Calculated properties

gaseous RuH(cymene)Cl (cymene: p-cymene) was studied in ωB97X-D3(BJ), where its dipole moment equals 6.47 D.
Within ωB97M-V without VV10//ωB97X-D3(BJ), gaseous TaCl(NH2) (name: amidochlorotantalum) (remark: a ground state's spin is unsure; spin-contaminated) is found to have a dipole moment of 2.97 D.
Within PBE0-D3(BJ), gaseous ZnHF is found to have a dipole moment of 2.14 D, a HOMO energy of -9.77 eV, a calculated HOMO-LUMO gap of 9.16 eV, a zero-point energy of 22.3 kJ/mol, a standard entropy at 298 K of 233 J/(mol K) and a harmonic wavenumber of the strongest infrared band of 490 cm-1.
Within scalar-relativistic r2SCAN, a free pair of neutral antimony and cesium atoms (lowest electronic state found, positive when Cs carries the partial positive charge) is found to have a dipole moment (0.8 Å apart) of -1.01 D, a dipole moment (0.9 Å apart) of 0.83 D, a dipole moment (1 Å apart) of 1.71 D, a dipole moment (1.1 Å apart) of 2.98 D, a dipole moment (1.2 Å apart) of 3.93 D and a dipole moment (1.3 Å apart) of 4.50 D.
gaseous ZnEtI (name: ethyliodozinc) was studied in ωB97M-V without VV10//ωB97X-D3(BJ), where its dipole moment equals 2.31 D.
Within ωB97M-V without VV10//ωB97X-D3(BJ), gaseous CrBr2 (name: chromium dibromide) is found to have a dipole moment of 2.34 D.
gaseous GaC5H15N2, the monomer of Ga2(NMe2)4(Me)2 (from the crystal with space group P21/c, 4 formula units per primitive cell, an ordered model of a disordered crystal) was studied in rev-vdW-DF2, where its dipole moment equals 0.23 D.
gaseous Nb(SiH3)Cl4 (name: tetrachloro(silyl)niobium) was studied in ωB97M-V without VV10//ωB97X-D3(BJ), where its dipole moment equals 0.46 D.
Within ωB97M-V without VV10//ωB97X-D3(BJ), gaseous Bi(OMe)2 (name: dimethoxobismuth) is found to have a dipole moment of 1.30 D.
Within ωB97X-D3(BJ), gaseous Si(OH)3(Si(OH)3) is found to have a dipole moment of 0.12 D.
a free pair of neutral nickel and germanium atoms (lowest electronic state found, positive when Ge carries the partial positive charge) was studied in scalar-relativistic r2SCAN, where its dipole moment (1.2 Å apart) equals 0.68 D, its dipole moment (1.3 Å apart) equals 0.25 D, its dipole moment (1.4 Å apart) equals 0.33 D, its dipole moment (1.5 Å apart) equals 0.02 D, its dipole moment (1.6 Å apart) equals -0.22 D and its dipole moment (1.8 Å apart) equals -0.51 D.
Within scalar-relativistic r2SCAN, a free pair of neutral hydrogen and argon atoms (lowest electronic state found, positive when Ar carries the partial positive charge) is found to have a dipole moment (1.2 Å apart) of 2.02 D, a dipole moment (1.3 Å apart) of 1.85 D, a dipole moment (1.4 Å apart) of 1.64 D, a dipole moment (1.5 Å apart) of 1.43 D, a dipole moment (1.6 Å apart) of 1.24 D and a dipole moment (1.8 Å apart) of 0.91 D.